DFT results

r2SCAN on r2SCAN+rVV10 geometries predicts that a Si atom (in C4H10NSi; bonded to H and N, and to 3 Ru of the surface) of reacted SiH3(NEt2) (split into C4H10NSi (on Ru) and 3 × H (on Ru)) on bare Ru(0001) (coverage 0.99 per nm²) (remark: other products may be lower) has a Q_Bader of Si (ground state) of 1.77 e, a q_Bader(Si) with the core hole (hole charge included) of 0.83 e and a ΔN_Bader of the adsorbate (core-hole state minus ground state, overestimates charge transfer) of 1.52.

r2SCAN-D4//ωB97X-D3(BJ) gives the gas-phase ion-pair dissociation e⁻ + RuHF₃ → RuHF₂⁺ + F⁻ + e⁻ (remark: not checked against measurements; a ground state's spin is unsure) a minimum energy thermochemically required for the reaction at 0 K of 10.35 eV.

LAK on r2SCAN geometries gives an O atom (neighbours In at 2.04 Å (which has 4 O), In at 2.13 Å (5 O), In at 2.18 Å (6 O); 3.41 Å from the defect) at an O vacancy (charge +1; the missing O was bonded to 3 In; nearest metals In at 2.1 Å, In at 2.3 Å, In at 2.5 Å, Ga at 3.2 Å and Zn at 3.6 Å) in low-density amorphous structure of InGaZnO₄ at 4.75 grams per cubic centimetre (remark: a learned potential made the glass; it may ionize in a larger cell; this form is never the stable one in HSE06) a s-projected atomic spin population (PAW sphere) of 0.006 electrons and an atomic p spin population (PAW sphere) of 0.025 electrons.

r2SCAN+rVV10 predicts that α-cristobalite SiO2(101) with 4.9 NH2 per nm² (remark: the surface is metastable, as it has a lower form; a thin slab's edges, which may be those of its other face) has an energy of the top of the valence band relative to the vacuum level of -5.94 eV.

ωB97M-V//ωB97X-D3(BJ) predicts that the gas-phase dissociative electron attachment e⁻ + Al(iPr)Cl → AlCl⁻ + iPr (remark: not checked against measurements) has a minimum energy thermochemically required for the reaction at 0 K of 0.90 eV.

PBEsol on rescaled r2SCAN geometries gives a free-standing (100) slab, 0.63 nm thick, of Mo (space group Im3̄m) (4 atomic layers thick, top surface covered by an ordered hydrogen overlayer at 10.1 atoms nm⁻²) (remark: not checked against measurements) a hydrogen adsorption energy ΔE_ads per adatom (referenced to ½ H₂, negative if favorable, without zero-point correction) of -0.73 eV.

transition-state theory on r2SCAN-D4//PBE0-D3(BJ) predicts that the gas-phase reaction GaH2F → GaH + HF (remark: not checked against measurements) has a log10 k_uni (s⁻¹) in the high-pressure limit at 200 °C of -10.5, a log10 k_uni (s⁻¹) in the high-pressure limit at 300 °C of -6.2 and a log10 k_uni (s⁻¹) in the high-pressure limit at 400 °C of -3.3.

HSE06 ΔSCF predicts that an O atom (bonded to 2 Si at 1.60 Å with an angle of 152°; 3.9 Å from the defect's centre; 2.6 Å into the amorphous SiO2 from the interface) at an O vacancy (charge 0; 3.9 Å into the amorphous SiO2 from the interface) in a stack of SiO₂ film on the Si(001) substrate (remark: atoms' shifts narrowly missed their lab check; one small model of the interface) has an O 1s CLS vs. the same atom with the defect absent of -0.10 eV.

HSE06 hybrid DFT predicts that N on O's site in amorphous In-Ga-Zn oxide (In:Ga:Zn = 1:2:1) (at an O site originally bonded to Ga at 1.84 Å, Zn at 1.88 Å, Ga at 1.88 Å, Fermi level at the conduction band minimum, against ½N2 and ½O2) (remark: a learned potential made the glass; not checked against measurements, and a related check on crystals missed; one site in one model; may include the glass's own relaxation) has a defect formation energy, q = +1 of 4.52 eV and a defect formation energy, q = -1 of 3.49 eV.

r2SCAN+rVV10 predicts that the etch step CH3F(g) → CH3 (on 1 O) + F (on 1 Hf) (CH3F breaking its C-F bond) on clean (1̄11)-oriented slab of monoclinic HfO₂ (surface unit cell of 1.31 nm²) (remark: not checked against measurements) has an E(TS) − E(adsorbed state) of 1.44 eV, a transition state energy with respect to the separated reactants of 0.64 eV and a transition-state energy relative to the final state, ETS − EFS of 2.71 eV.

GGA-PBEsol gives Er on Si's site in diamond cubic Si (space group Fd-3m) (charge -1, Er relaxed off the site) (remark: from a small supercell, whose images affect the defect strongly; rough, as it relaxed to another structure than r2SCAN's; that move may be an artifact of one k-point; rough, as its distortion may be an artifact of one k-point) an Er self-force constant along the softest principal axis of 4.2 eV/Å², an intermediate principal value of the onsite force-constant tensor Φii of the erbium atom of 5.8 eV/Å² and an Er self-force constant along the stiffest principal axis of 11.2 eV/Å².

r2SCAN+rVV10 with HSE06 band edges gives the chlorine interstitial in ZnTe (space group F4̄3m) (using elemental reference phases for the atomic chemical potentials) (remark: a lower state may be missing; not checked against measurements) a defect formation energy E^f for a mid-gap Fermi level of 0.60 eV and a preferred defect charge q with the electron chemical potential at mid-gap of -1 e.

r2SCAN meta-GGA predicts that substitutional Si on the Ir sublattice paired with a single Ir vacancy in IrSi (space group Pnma) (remark: not checked against measurements; the perfect crystal would probably distort at 0 K; a lower path may exist; the crystal distorts easily, so it may depend on the cell) has a saddle-point volume minus initial-state volume for a jump along c of 4.1 Å3, an attempt frequency ν* along the c axis (Vineyard) of 5.4 THz and a magnitude of the imaginary frequency at the saddle point along c of 2.2 THz.

r2SCAN meta-GGA predicts that F-43m 3C-SiC with In impurities filling 3.12% of the Si sites (N_In = 1.5×10²¹ cm⁻³) (periodic impurity array (q = 0), undoped r2SCAN latt. params., site sym. -43m) (remark: not checked against measurements) has an average first-shell distance around indium of 2.122 Å, an In offset from the regular lattice position of 0.00 Å, a supercell magnetic moment per dopant atom of 0.10 μB and an average first-shell distance around the replaced atom in the undoped lattice of 1.887 Å.

rev-vdW-DF2 gives the Al–CH₃ scission step Al[MeC(NMe)2](CH₃)* → Al[MeC(NMe)2]* + CH₃* on NiAl(110) (Al/Ni-terminated) (Me-amd: N,N'-dimethylacetamidinate) (remark: this method missed its lab check) a barrier height from the adsorbed reactant to the transition state of 0.86 eV.

HSE06 hybrid DFT gives an O vacancy with added F near the interface of amorphous Al2O3 on amorphous InGaZn4O7 (0.4 Å into the amorphous Al2O3 from interface 2) (remark: one site in one model; shallow levels aren't counted) a stable defect charge from VBM to CBM of amorphous InGaZn₄O₇ of 1 e.

PBEsol + SOC + Landauer transport predicts that the Σ7 (321)[-111] symmetric tilt grain boundary in fcc Ir (remark: the same calculation in r2SCAN missed its lab check) has a RA of 0.742 fΩ m², a mean electron reflectivity of 58.7 % and an area-normalised Landauer conductance, G/A of 0.7901 ×10¹⁵ S/m².

PBE0-D3(BJ)//ωB97X-D3(BJ) gives gaseous RuO2Br⁺ (triplet, cation of: bromodioxoruthenium) (remark: the singlet is spin-contaminated, so the true gap may differ much; a ground state's spin is unsure) a singlet energy relative to the triplet (without ZPE) of 0.03 eV.

r2SCAN+rVV10 predicts that the reaction Al-N + HF → Al-F + H-N of one molecule with one Al-N bond in amorphous phase of AlN (at one 1.9 Å bond picked as typical, with the attacked Al bonded to 4 N, and the leaving N to 4 Al at angles of 112°, 116° and 121° to the bond, in the product) (remark: a learned potential made the glass; other bonds change too; the molecule falls apart with no barrier; the attacked bond doesn't fully break) has an Al–N distance for the scissile bond (attacked to departing atom) of 2.10 Å, a d(Al–F) between the attacked atom and the F from the molecule of 2.25 Å, a distance between the F of the molecule and the transferred H of 2.80 Å and a distance between the leaving N and the transferred H of 1.04 Å.

PBEsol on r2SCAN+rVV10 geometries gives a (112̄0) slab in vacuum with 6 cation layers cleaved from bulk wurtzite ZnO (space group P6_3mc) (adsorbate-free) (remark: not checked against measurements) a surface energy σ (mean of both faces) of 1.05 J m-2, a relative energy (bulk P63mc wurtzite taken as zero) of 316.9 meV per cation and a vacuum-level difference ΔE_vac between the two sides (absolute value) of 0.01 eV.

RPBE//rev-vdW-DF2 gives C54-TiSi₂(111), Si-terminated: cyclo[CH₂CH₂CH₂CH₂CH]* → cyclo[CH₂CH₂CH₂CHCH]* + H* a barrier height from the adsorbed reactant to the transition state of 1.31 eV.

DD-r2SCAN gives iron on the titanium site in anatase (TiO₂) (lowest-energy structure taken separately for each charge) (remark: the supercell may bias an open shell's anisotropy; not checked against measurements) a lowest eigenvalue of the elastic dipole tensor in charge state 0 (positive for lattice expansion) of -3.3 eV, a second-largest principal component of the elastic dipole tensor for charge state 0 (positive if the defect expands the lattice) of 0.6 eV and an elastic dipole tensor, max. principal value (q = 0, > 0 for expansion) of 0.6 eV.

r2SCAN on r2SCAN+rVV10 geometries predicts that a freestanding (011)-oriented monoclinic Hf₀.₅Zr₀.₅O₂ (P21/c) thin film with a thickness of 8 cation layers (alternating Hf and Zr planes, 1 O replaced by NH per 38 Å² cell on each surface) (remark: not checked against measurements) has a surface energy σ (mean of both faces, relative to the crystal and free NH3 and H2O at 0 K) of 2.11 J m-2, a relative energy (references: monoclinic P21/c bulk, free NH₃ and free H₂O, 0 K) of 619.2 meV per cation and a ΔE_rxn of the bare slab with NH₃, evolving H₂O, per O exchanged for NH (negative if exothermic) of 1.044 eV.

rev-vdW-DF2 predicts that the band of the Si-H stretch of SiH bonded to Cl and two Ge (one mode per cell) at the reacting site before the step Cl* + H* → HCl(g) (with both atoms from the first of two neighbouring top atoms that aren't dimerised (SiH-Cl and SiH-H); each site atom also has an outer H) on otherwise H-covered Ge(001)-2×1, with its top layer of Si (2.6 nm² supercell) has a harmonic frequency of 2067 cm^-1.

scalar-relativistic ωB97M-V predicts that an isolated neutral Be–Cs atom pair (lowest electronic state found, head-on collision, vs. center-of-mass energy) (remark: not checked against measurements) has a r_min(E = 1000 eV) of 0.3839 Å and a r_min(E = 3000 eV) of 0.2379 Å.

optB88-vdW//r2SCAN+rVV10 predicts that the reaction O-H* + B2H6 → O-B2H5* + H2 on a-Al₂O₃ with an OH site density of 7.2 sites/nm² (1.11 nm² surface unit cell) (remark: r2SCAN+rVV10 missed its lab check on barriers; a higher saddle may lie on the way; includes a surface proton's move; one patch of a glass that a learned potential made; other bonds change too; the slab has a lower form) has a surface reaction barrier starting from the adsorbed state of 0.75 eV.

ωB97M-V//ωB97X-D3(BJ) predicts that the gas-phase dissociative ionization e⁻ + SiH(NMe2) → SiH + NMe2⁺ + 2 e⁻ (remark: not checked against measurements; a ground state's spin is unsure; the ion is taken intact, though it has a lower isomer) has a minimum energy thermochemically required for the reaction at 0 K of 12.92 eV.

transition-state theory on r2SCAN+rVV10 predicts that the reaction Ru(cymene)(chd) → Ru(cymene)* + chd (Ru(cymene)(chd) = (1,3-cyclohexadiene)(p-cymene)ruthenium) on β-Si₃N₄(0001) slab carrying 6.0 OH and 6.0 NH surface groups per nm² (in-plane cell area 1.50 nm², pressure of the gas 10 Pa) (remark: this method missed its lab check on sticking probabilities; a lower path may exist; from a constrained structure, not a true saddle; the slab has a lower form; with estimated vibrations) has a log10 of the net rate per site in s⁻¹ at 150 °C, for this reaction in the absence of competing ones of -32.8, a log10 of the net rate per site in s⁻¹ at 250 °C, for this reaction in the absence of competing ones of -26.9, a log10 of the net rate per site in s⁻¹ at 350 °C, for this reaction in the absence of competing ones of -22.8 and a log10 of the net rate per site in s⁻¹ at 450 °C, for this reaction in the absence of competing ones of -19.9.

GGA-PBEsol predicts that Fe (space group Im3̄m) (tensile loading in the [100] direction, uniaxial stress state) has a net magnetic moment M per 1-atom cell at tensile strain ε = 12.5% of 2.2 μB, a net magnetic moment M per 1-atom cell at tensile strain ε = 15% of 2.21 μB, a net magnetic moment M per 1-atom cell at tensile strain ε = 16.2% of 2.22 μB, a net magnetic moment M per 1-atom cell at tensile strain ε = 17.5% of 2.22 μB, a net magnetic moment M per 1-atom cell at tensile strain ε = 18.6% of 2.23 μB and a net magnetic moment M per 1-atom cell at tensile strain ε = 20% of 2.24 μB.